Calculated properties

## amorphous SiO2 with 4.1 OH per 100 Å² of surface, reaction Ru(cymene)(chd) → Ru(cymene)* + chd (with further changes of bonds; Ru(cymene)(chd) = (1,3-cyclohexadiene)(p-cymene)ruthenium), 1.45 nm² cell, gas at 10 Pa
transition-state theory on rev-vdW-DF2//r2SCAN+rVV10 results
remark: this method missed its lab check on sticking probabilities; a lower path may exist; one patch of a glass that a learned potential made; other bonds change too; the products lie above the transition state; the saddle may be that of another motion; the slab has a lower form; with estimated vibrations
activation energy of the reaction from the adsorbed state, from the local Arrhenius slope at 250 °C: 1.64 eV
log10(k/s⁻¹) from the adsorbed state at 250 °C: -3.7
log10 of the reaction probability at 250 °C: -13.6